Simulation summary

HfO2: polar orthorhombic HfO2 with 3 O removed, in charge state +2, structure 7b65ba by PBEsol → energy change from the start -0.48 eV
Si: the Si(001) surface with 3 F added, structure 4ed240 by PBEsol → energy change from the start -1.38 eV